Within hybrid DFT (HSE06), scandium at a substitutional site (ScSi) in Si (elemental silicon) (μ_tot(q = +1) = 0 μB, μ_tot(q = 0) = 1 μB, q = 0 in a metastable atomic configuration) (remark: it has rearranged away from the named sites) is found to have a (+1/0) charge transition level above the VBM of 0.41 eV and a (+1/0) charge transition level below the CBM of 0.73 eV.
NO on Se's site in free-standing monolayer 2H-WSe2 was studied in hybrid DFT (HSE06) (remark: a charge is only barely stable; such values missed their lab check), where its (+1/0) charge transition level above the VBM equals 0.09 eV, its (+1/0) charge transition level below the CBM equals 1.99 eV and its (+1/0) charge transition level relative to the vacuum level equals -5.38 eV.